Calculated properties

crystal; symmetry; theory; K0 [GPa]
HoMnO3; P63cm; vdW-DF2; 146